First-principles data

At the DFT-HSE06 level, an O atom (bonded to 2 Si at 1.64 to 1.65 Å with an angle of 153°; 3.9 Å from the defect's centre; 0.3 Å into the Si from the interface) at a Si dangling bond (backed by three Si, a model of the Pb1 centre) with added S (charge 0; spin moment 1 μB; 0.3 Å into the Si from the interface) in a stack of Si(001) with an overlayer of SiO₂ (remark: one small model of the interface) shows a ground-state IAO charge of O of -0.90 e.